Computed values

r2SCAN meta-GGA gives Ge2Pb7C3 [Cm] a mean distance from the Pb site to its first shell of neighbours of 2.742 Å.